Computed values

According to r²SCAN, BiCe7O16 in Fm-3m has a density of 7.45 g/cm³, an energy above competing phases of 41 meV/atom, a cohesive energy of 6.50 eV/atom and a states at Fermi level of 0.32 per eV per atom.
At the r²SCAN, against HSE06's band edges level, a H_i center in ordered In0.25Al0.75Sb in Pmc2_1 shows a defect's donor level, below the conduction-band bottom of 0.93 eV, a defect's acceptor level, above the valence-band top of 0.35 eV, a defect's deepest level, from the nearer band edge of 0.35 eV and a formation energy of interstitial H⁺ at the valence-band top of 1.51 eV.